Simulation summary

Crystal  Symmetry  System  Theory  Calculated E$_g$ [eV]  experiment
CrSn2O6  P42/mnm  -2.4% uniaxial strain along [110]  hybrid DFT (HSE06)  2.21  -
Nb$_3$B$_2$  P4/mbm  [110] axis strained uniaxially by +1%  PBEsol+DMFT  0.00  unstrained Nb3B2 (P4/mbm): band gap = 0 eV (metallic, no gap)
CsNa2SbSe4  I-42m  -  RS-DDH  3.01  -
Ga$_4$Au$_3$AgO$_8$  R-3m  -  r2SCAN+D3(BJ)  0.53  -
CaLa2PbO6  R-3  -  DFT-PBEsol  2.52  -
PtSeO$_4$  Cmcm  under 5 GPa pressure  r2SCAN+rVV10  0.79  -
ordered W$_{0.5}$Mo$_{0.5}$STe  R3m  -  r2SCAN+D3(BJ)  0.27  -
CO$_2$ (carbon dioxide)  P4$_2$/mnm  -  M08-SO  11.01  -